Crystal & Symmetry & System & Method & Result & lab value \\
\hline
C$_7$H$_3$IN$_4$ & #4 & at a pressure of 4.5 GPa & r2SCAN+D3(BJ) & m$_h$* (harmonic average over directions) 0.949 m₀ & - \\
Co$_2$HfZr$_2$S$_8$ & #12 & - & PBEsol+DMFT & calculated band gap 0.00 eV & - \\
GdCu$_2$O$_4$ & #88 & - & DFT-HSE06 & formation energy per atom -1.64 eV/atom & - \\
rock-salt magnesium sulphide & - & - & DFT-r2SCAN & a-axis lattice constant 5.194 angstrom; crystal density 2.671 g/cc; average nearest-neighbour interatomic distance 2.597 angstrom & a = 5.19 Å (cF8), density = 2.68 g/cm³ (cubic, theoretical density) \\